Computed values

## Ce2NBr3 in I4_1/a, #88
r2SCAN+U results
mean Bader charge (Ce): 1.93 e
mean Bader charge (N): -1.66 e
mean Bader charge (Br): -0.73 e

## Cu5Pd4Ta in P-1, #2
DFT (r2SCAN) results
nearest neighbours (Cu–Cu): 2.59 Å
nearest neighbours (Ta–Pd): 2.59 Å
nearest neighbours (Pd–Cu): 2.62 Å

## KMnF3 in Imma
r2SCAN+SOC results
magnetic anisotropy constant: 0.0001 MJ/m³
magnetic anisotropy energy: 0.00 meV per magnetic atom

## Ag5La4Sb7 in I-42m, #121
r2SCAN+rVV10 results
nearest neighbours (Ag–Sb): 2.86 Å
nearest neighbours (Sb–Sb): 3.09 Å
nearest neighbours (La–Sb): 3.24 Å

## PtRhLaSb2 in P4/nmm, #129
DFT (r2SCAN) results
mean Bader basin volume (La): 22.8 Å³
mean Bader basin volume (Pt): 24.9 Å³
mean Bader basin volume (Rh): 20.8 Å³
mean Bader basin volume (Sb): 22.0 Å³

## Au2CuLa4Sb8 in I-42m, #121
r2SCAN+rVV10 results
volume: 27 Å³ per atom

## InAuLa2Te5 in Cmc2_1, #36
r2SCAN+rVV10 results
gap slope with pressure: 22.5 meV/GPa
calculated gap slope with log volume: -1.09 eV
calculated least direct gap slope with log volume: -1.11 eV
hydrostatic bulk modulus: 48.7 GPa

## FePd3Au2 in Cmmm
DFT (r2SCAN) results
states at the Fermi level: 0.40 per eV per atom

## HgK4As2 in R-3m, #166
r2SCAN+rVV10 results
mean Bader basin volume (K): 26.0 Å³
mean Bader basin volume (Hg): 44.1 Å³
mean Bader basin volume (As): 53.3 Å³

## HgBiKF6 in P-31c, #163
DFT (r2SCAN) results
mean Bader charge (K): 0.91 e
mean Bader charge (Bi): 2.24 e
mean Bader charge (Hg): 1.32 e
mean Bader charge (F): -0.75 e

## V2YGdO8 in I-4m2, #119
r2SCAN shifted to the HSE06 gap results
onset of direct absorption at 1 per μm: 4.81 eV
calculated onset above band gap: 0.34 eV
onset of direct absorption at 10 per μm: 5.22 eV
direct absorption at 589 nm: 0.00 per μm
efficiency of an ideal solar cell 0.5 μm thick by direct absorption: 0.0 %

## Zr4FeAl in P4/mcc
DFT (r2SCAN) results
plasma frequency: 2.06 eV
rms Fermi velocity: 1.84 ×10⁵ m/s
resistivity times mean free path: 24.2 ×10⁻¹⁶ Ω m²
lowest plasma frequency: 1.67 eV
highest plasma frequency: 2.66 eV
resistivity times mean free path along best axis: 15.4 ×10⁻¹⁶ Ω m²

## TlOsSc2 in P4/mmm, #123
DFT (r2SCAN) results
unscreened plasma energy of free electrons: 4.67 eV
least unscreened plasma energy over polarisations: 4.02 eV
lowest plasmon: 11.87 eV
sunlight absorbed by an opaque piece: 44 %
daylight through a 10 nm film: 20 %
width of hyperbolic range: 0.05 eV

## AlBa2O3F in P4/nmm, #129
DFT (r2SCAN) results
gap slope with pressure: -12.6 meV/GPa
calculated gap slope with log volume: 1.19 eV
calculated least direct gap slope with log volume: 1.78 eV
hydrostatic bulk modulus: 94.7 GPa

## IrEu4 in I4_1/amd, #141
DFT (r2SCAN) results
bulk modulus: 26 GPa

## Zr2Se in P6_3/mmc, #194
DFT (r2SCAN) results
mean interband ε2 from 800 to 2500 nm: 16

## NbNa3F8 in C2/c, #15
r2SCAN shifted to the HSE06 gap results
refractive index at 589 nm (along b): 1.49
refractive index at 589 nm (at 49° from a): 1.52
refractive index at 589 nm (at 18° from c): 1.53

## GaMnO3 in Cmcm, #63
r2SCAN+U results
distance to the next valence band of its spin: 0.00 eV

## Y3Ru2Zn3 in Cmcm
DFT (r2SCAN) results
plasma frequency: 3.13 eV
rms Fermi velocity: 3.65 ×10⁵ m/s
resistivity times mean free path: 19.1 ×10⁻¹⁶ Ω m²
lowest plasma frequency: 2.61 eV
highest plasma frequency: 3.59 eV
resistivity times mean free path along best axis: 14.0 ×10⁻¹⁶ Ω m²

## MgSr2SbAs in Cmc2_1, #36
r2SCAN+rVV10 results
mean Bader basin volume (Sr): 21.6 Å³
mean Bader basin volume (Mg): 7.8 Å³
mean Bader basin volume (Sb): 53.8 Å³
mean Bader basin volume (As): 51.1 Å³

## Sn2Zn2Ba in I4/mmm, #139
DFT (r2SCAN) results
electrons per atom (filled shells, Ba 5p): 6.0
band centre from the Fermi level (filled shells, Ba 5p): -14.14 eV
electrons per atom (filled shells, Zn 3d): 10
band centre from the Fermi level (filled shells, Zn 3d): -7.69 eV
electrons per atom (filled shells, Sn 5s): 1.7
band centre from the Fermi level (filled shells, Sn 5s): -7.68 eV

## Pt2BaGe2 in I4/mmm, #139
DFT (r2SCAN) results
states at Fermi level with spin-orbit coupling: 0.42 per eV per atom

## InSrAs in Pnma, #62
r2SCAN+rVV10 results
field gradient Vzz (Sr): 3.43 ×10²¹ V/m²
field gradient's asymmetry (Sr): 0.09
quadrupole coupling size (Sr): 25.3 MHz
highest NQR line (Sr): 4.21 MHz
field gradient Vzz (In): 12.0 ×10²¹ V/m²
field gradient's asymmetry (In): 0.56

## MgRhIn2 in Cmcm
DFT (r2SCAN) results
field gradient Vzz (Mg): -2.13 ×10²¹ V/m²
field gradient's asymmetry (Mg): 0.92
quadrupole coupling size (Mg): 10.2 MHz
highest NQR line (Mg): 2.74 MHz
field gradient Vzz (Rh): 2.37 ×10²¹ V/m²
field gradient's asymmetry (Rh): 0.66